| Formula | System | Method | Remark | Adsorption energy before reaction (negative if bound) [eV] | Overall reaction energy, from the separated reactants to the product [eV] |
|---|---|---|---|---|---|
| otherwise H-covered Si(001)-2×1 with rebonded SB steps | reaction SiH4(g) → SiH3* + H* (dissociative adsorption) at the two atoms of the upper terrace's last dimer (bare Si and bare Si), 4.73 nm² cell | HSE06-D3(BJ)//r2SCAN+rVV10 with a CCSD(T) cluster correction | not checked against measurements | -0.28 | -2.17 |